- amorphous Sc0.6Al0.4O1.5 on Si: r²SCAN with hybrid band edges (remark: a learned potential made the glass; this method failed its lab check) electron injection barrier 1.591 eV, hole injection barrier 3.744 eV
- I4/mmm molybdenum disilicide (001)/Pnma gadolinium scandate (001): r²SCAN+rVV10 with HSE06 band edges (remark: this method failed a lab check: a barrier's change between two metals on one substrate; 4f levels left out) electron injection barrier 2.41 eV, hole injection barrier 3.87 eV